Computed values

compound, space group, theory, result
HgFePuO6, P-31c, r²SCAN+U, electron density-of-states effective mass 1.2 m_0; electron effective density of states (Nc) at 300 K 3.4e+19 cm⁻³; energy of the next same-spin conduction band above the lowest conduction band 0.10 eV; energy distance to the bottom of the conduction band of opposite spin 0.24 eV; hole eff. mass 7.8 m_0; hole density-of-states effective mass 12 m_0
Rb3CdNp2O9, "P3m1, trigonal", r²SCAN+U, magnetic moment per atom 0.0 μB/atom
Ba2ZnGa3, "Fmmm, orthorhombic", DFT-r2SCAN, electric field gradient Vzz at Zn 6.69 ×10²¹ V/m²; Zn quadrupolar asymmetry parameter ηQ 0.05; size of the Zn NMR quadrupolar coupling CQ 19.7 MHz; highest Zn NQR frequency 5.92 MHz
Ca3RhN3, P63/m, DFT-r2SCAN, interband part of Im ε(ω) at a photon energy of 3 eV 7.8; interband part of Im ε(ω) at a photon energy of 5 eV 3.8
InVF3, C2/m, r²SCAN+U+rVV10, in-plane conduction-band effective mass 0.62 m_0; electron density-of-states effective mass 2.0 m_0; electron effective density of states (Nc) at 300 K 7.1e+19 cm⁻³; energy of the next same-spin conduction band above the lowest conduction band 0.50 eV; hole eff. mass 4.9 m_0; in-plane hole effective mass 3.8 m_0
AlPS4, P21/c, r²SCAN+SOC, valence-band spin splitting 0.00 meV; coefficient α of the SOC-induced valence-band spin splitting 0.00 eV Å; SOC-induced conduction-band spin splitting 0.00 meV; spin-splitting strength α in the conduction band 0.00 eV Å
Gd2WO6, P2/c, DFT-r2SCAN, Bader partial charge averaged over Gd sites 2.21 e; Bader partial charge averaged over W sites 3.11 e; Bader partial charge averaged over O sites -1.26 e
BaMg2Ga2, "I4/mmm, tetragonal", DFT-r2SCAN, average Bader volume of Ba 28.9 Å^3; average Bader volume of Mg 9.7 Å^3; average Bader volume of Ga 40.3 Å^3